Crystal  Space group  Case  Functional  Mean outward shift of the defect site's first shell of neighbours [Å]  Largest shift of a host atom [Å]
hexagonal ZrTaN$_2$  No. 187  neutral tantalum-on-zirconium antisite defect, 36 atoms per supercell  DFT (PBEsol)  -0.046  0.049